Formula  Case  Theory  Result
bare ruthenium(0001)  reaction Ru(cymene)(chd) → C16H21Ru* + H* (by C-H scission; Ru(cymene)(chd) = (1,3-cyclohexadiene)(p-cymene)ruthenium) at a full inhibitor layer of aniline (bound by aniline → C6H6N* + ½ H2; 1.9 per nm²), 1.57 nm² cell  r2SCAN+rVV10  C–H distance of the forming or breaking bond in the activated complex 1.66 Å; H–Ru distance of the forming or breaking bond in the activated complex 1.73 Å; C–Ru distance of the forming or breaking bond in the activated complex 2.19 Å
bare tungsten(110)  reaction MoO2(acac)2 → C10H13MoO6* + H* (by C-H scission; MoO2(acac)2 = bis(acetylacetonato)dioxomolybdenum) at a full inhibitor layer of aniline (bound by aniline → C6H6N* + ½ H2; 2.0 per nm²), less one molecule per cell,, 1.48 nm² cell  r2SCAN+rVV10  C–H distance of the forming or breaking bond in the activated complex 1.43 Å; H–W distance of the forming or breaking bond in the activated complex 1.81 Å; C–W distance of the forming or breaking bond in the activated complex 2.38 Å